We ran GGA-PBEsol on the Sb-for-Si substitution at the coincidence interface of Ru(0001) on tetragonal MoSi2(110) (interfacial solute density of one atom per 1.24 nm², 7:19 surface cells in coincidence at 4.2°, ruthenium layer strained by 1.6% and 1.3%) (remark: the same calculation in r2SCAN missed its lab check; an idealized interface, with no sites tried inside the Ru; the conductor would break within itself first) and found that its solute-induced change in the work of separation per solute atom in the Rice-Wang model, solute on the MoSi2 side after fracture (negative = embrittling) is -1.85 eV.

When aqueous-phase scission of the yttrium–oxygen bond in Y(OH)2(H2O)-OY(OH)2(H2O) (a molecular model for Y2O3) by HF (plus 3 explicit H2O, etchant conc. 1 M, route beginning with attachment of the incoming group to the metal) is calculated with r2SCAN-D4/SMD//B3LYP-D4 (remark: this method missed its lab check; includes the metal's uptake of water; the metal may hold too few waters; forms with a further bridge, which can be much lower, were left out), the relative free energy of the product complex (PC) at 25 °C, with the sum of the isolated reactants set to zero is -108.6 kJ/mol.